Simulation summary

r2SCAN+D4 predicts that HgCl2 (space group Pnma, #62) has a formation energy of -0.84 eV per atom. Experiment gives it a formation enthalpy of -224.3 kJ/mol, or -0.7749 eV/atom (298.15 K).
r2SCAN+rVV10 gives Ar2Hg (space group P-3m1, #164) a formation energy of 0.03 eV per atom.
DFT-r2SCAN predicts that PtPb2 (space group I4/mcm) has a formation energy of -0.17 eV per atom.
r2SCAN+rVV10 predicts that Sn2Tc5ReAs12 (space group Cmc21, #36) has a formation energy of -0.26 eV per atom.
r2SCAN+rVV10 predicts that Y4NaSe5 (space group R-3m, #166) has a formation energy of -2.02 eV per atom.
DFT-r2SCAN gives RhScTe (space group F-43m, #216) a formation energy of -1.20 eV per atom.
DFT-r2SCAN predicts that Ir3ScLu2 (space group P-3m1, #164) has a formation energy of -1.03 eV per atom.
HSE06+D3 predicts that Lu2CBr2 (space group R-3m, #166) has a formation energy of -1.51 eV per atom.
DFT-r2SCAN gives Ba4Pt (space group Im-3m) a formation energy of -0.29 eV per atom.
r2SCAN+rVV10 gives Hf2SeBr5 (space group Amm2, #38) a formation energy of -1.50 eV per atom.
DFT-r2SCAN predicts that Li5NBr2 (space group Immm, #71) has a formation energy of -1.12 eV per atom.
DFT-r2SCAN gives Mg2Hg2Al (space group P3) a formation energy of -0.16 eV per atom.